Relaxed structures from a DFT study of a free-standing (110) film of 6 cation layers cut from tetragonal (P42/nmc) Hf0.5Zr0.5O2; indexed on a 3.6 × 3.6 × 5.2 Å cell, Hf and Zr in alternate planes, with 2 NH3 taken up on each face per 26 Å² cell

They can include metastable forms, forms that only their symmetry keeps from distorting, and reference structures, such as a clean host or a free molecule. Many lattices were held, and may come from another functional. Learned potentials proposed many of the starting structures, and made any amorphous part.

A film (12 H, 6 Hf, 4 N, 24 O and 6 Zr atoms), relaxed in r2SCAN+rVV10:
52
Lattice="5.0625 0 0 0 5.1806 0 0 0 32.8" pbc="T T F"
H 1.931 3.755 7.018
H 2.88 5.103 7.129
H 3.548 3.644 7.465
N 2.692 4.19 7.526
H 0.512 1.236 7.673
H 1.831 2.049 8.213
N 1.09 1.415 8.487
O 0.229 3.968 8.839
H 4.652 4.72 8.991
O 3.667 0.832 9.363
Zr 1.998 4.939 9.777
Hf 4.803 2.295 10.13
O 3.174 3.481 10.551
O 1.275 1.149 11.163
O 0.833 3.75 11.368
O 3.974 1.602 11.972
Hf 2.326 2.63 12.553
Zr 5.017 5.12 12.571
O 3.177 4.477 13.165
O 1.066 1.182 13.788
O 0.832 3.747 13.955
O 3.25 2.149 14.416
Zr 2.367 0.001 14.99
Hf 0.019 2.36 15.272
O 4.243 0.305 15.728
O 1.545 3.829 16.387
O 1.357 1.247 16.607
O 4.129 3.147 16.878
Zr 5.035 4.905 17.589
Hf 2.42 2.576 17.877
O 3.595 0.943 18.405
O 1.299 3.961 18.939
O 3.832 3.738 19.251
O 1.232 1.434 19.424
Zr 2.731 0.088 20.165
Hf 0.182 2.834 20.505
O 3.579 1.717 21.102
O 1.447 4.2 21.453
O 3.996 4.221 21.778
O 0.967 1.799 22.323
Hf 2.738 2.888 22.796
Zr 0.215 0.029 23.1
O 3.385 1.117 23.776
H 2.765 0.36 23.88
O 1.671 4.146 23.972
N 4.151 3.689 24.392
H 4.89 3.1 24.743
H 3.541 3.937 25.161
N 0.673 1.059 25.309
H 1.318 1.84 25.387
H 4.845 1.306 25.724
H 1.075 0.257 25.782

A film (12 H, 6 Hf, 4 N, 24 O and 6 Zr atoms), relaxed in r2SCAN+rVV10:
52
Lattice="5.0625 0 0 0 5.1806 0 0 0 33.2" pbc="T T F"
H 3.785 3.909 7.002
H 0.027 2.916 7.216
H 3.596 2.337 7.55
N 4.177 3.172 7.576
H 1.258 0.164 7.698
H 2.153 4.094 8.279
N 1.449 4.78 8.519
O 3.992 0.481 8.907
H 4.725 1.154 9.066
O 0.866 2.164 9.4
Hf 4.911 3.891 9.792
Zr 2.308 0.999 10.173
O 3.398 2.729 10.453
O 1.223 4.545 11.186
O 3.81 5.021 11.452
O 1.625 1.754 12.058
Hf 2.732 3.457 12.392
Zr 0.2 0.523 12.839
O 4.141 2.227 13.163
O 1.294 4.094 13.808
O 3.773 4.57 14.066
O 0.911 1.304 14.7
Hf 4.855 2.997 15.031
Zr 2.325 0.066 15.475
O 3.462 1.755 15.822
O 1.241 3.635 16.441
O 3.823 4.11 16.692
O 1.617 0.84 17.343
Hf 2.737 2.535 17.668
Zr 0.202 4.783 18.11
O 4.131 1.293 18.462
O 1.28 3.174 19.067
O 3.76 3.651 19.325
O 0.898 0.367 20.002
Hf 4.857 2.077 20.303
Zr 2.329 4.324 20.75
O 3.448 0.844 21.1
O 1.256 2.726 21.683
O 3.845 3.199 21.947
O 1.681 5.05 22.711
Hf 2.746 1.611 22.963
Zr 0.145 3.904 23.358
O 4.181 0.439 23.751
H 0.341 1.441 24.075
O 1.086 2.098 24.234
N 3.586 2.973 24.615
H 2.891 3.664 24.868
H 3.772 2.396 25.428
H 1.428 0.297 25.617
N 0.875 4.623 25.613
H 5.019 4.854 25.975
H 1.295 3.91 26.198
